Simulation summary

PBEsol ΔSCF on r2SCAN+rVV10 geometries gives an O atom (in C3H9O3Ti; bonded to C and Ti, and to Ti of the surface) of the adsorbed product of the step O-H* + Ti(OMe)4 → O-Ti(OMe)3* + MeOH on hydroxylated anatase TiO$_2$(001) surface (4.7 terminal OH/nm²) (coverage 0.78 per nm²) (remark: its lab check passed, but had no case like this; the real surface's full reconstruction is left out; the product may have lower forms) an O 1s core ionization energy (relative to the vacuum level of the surface with no adsorbate, calibrated using one experimental peak) of 537.25 eV and an O 1s core-level shift with respect to the substrate line of 1.57 eV.